First-principles data

When orthorhombic ordered InP$_{0.4}$As$_{0.6}$ (Imm2, no. 44) (under biaxial strain of +2% in the (010) plane, other dimensions fixed) is calculated with PET-MAD-S 1.6 (machine-learned potential), the strain energy per atom is 9.216 meV atom⁻¹ and the average of the two in-plane principal stresses (tension taken as positive) is 2.583 GPa.

When Ca2Ge (Pnma) (-1.5% biaxial strain in the (001) plane, other dimensions held) is calculated with PET-MAD-S 1.6+D3(BJ) (machine-learned potential), the strain energy per atom is 3.398 meV atom⁻¹ and the average of the two in-plane principal stresses (tension taken as positive) is -1.387 GPa.

We ran EAM (force field) on tetragonal Fe$_{6}$PtCo (P4/mmm, no. 123) ((110) in-plane biaxial strain of +1.5%) and found that its strain energy per atom is 3.396 meV atom⁻¹ and its average of the two in-plane principal stresses (tension taken as positive) is 3.164 GPa.

We ran CHGNet 0.3.0+D3(BJ) (machine-learned potential) on monoclinic Ba$_{3}$Cd$_{2}$As$_{4}$ (C2/m, no. 12) ((100) in-plane biaxial strain of -0.5%) and found that its strain energy per atom is 0.177 meV atom⁻¹ and its average of the two in-plane principal stresses (tension taken as positive) is -0.198 GPa.

We ran DFT-PBEsol on tetragonal cadmium difluoride (P4$_{2}$/mnm, no. 136) ((001) in-plane biaxial strain of +2.4%) and found that its strain energy per atom is 4.149 meV atom⁻¹ and its average of the two in-plane principal stresses (tension taken as positive) is 2.097 GPa.

We ran PET-MAD-S 1.6 (machine-learned potential) on trigonal ordered Mg$_{0.5}$Zn$_{0.5}$O (P3m1, no. 156) ((0001) in-plane biaxial strain of -2%) and found that its strain energy per atom is 6.482 meV atom⁻¹ and its average of the two in-plane principal stresses (tension taken as positive) is -4.527 GPa.

When fluorite-type cobalt disilicide ((001) in-plane biaxial strain of +0.75%) is calculated with GFN1-xTB (tight binding), the strain energy per atom is 0.787 meV atom⁻¹ and the average of the two in-plane principal stresses (tension taken as positive) is 1.170 GPa.

When trigonal BiNb$_{2}$SbS$_{4}$ (P$\bar{3}$m1, no. 164) ((0001) in-plane biaxial strain of -1%) is calculated with PET-OMat-S (machine-learned potential), the strain energy per atom is 2.836 meV atom⁻¹ and the average of the two in-plane principal stresses (tension taken as positive) is -2.138 GPa.